Computed values

monoclinic PtHf2S2TeSe3 (space group Cm) by PET-OMat-S (machine-learned potential) (remark: doubtful: it includes the strain energy of another functional's geometry) → E_mix (ref. Hf2PtS2Se4 and Hf2PtS2Te4, both Cm) 28.02 meV/atom